Calculated properties

α-cristobalite SiO2(101) with 4.9 single silanols per nm², band of the O-H stretch of OH bonded to Hf and Si (one mode per cell) at the reacting site before the step Hf-O-H* + Ti(OMe)4 → Hf-O-Ti(OMe)3* + MeOH (earlier: HfCl4 binds at O-H and loses Cl as HCl, then H2O replaces the grafted group's Cl with OH, releasing HCl (three times)), 1.6 nm² cell by GGA-PBEsol -> mean bond distance of the stretching bonds 0.982 angstrom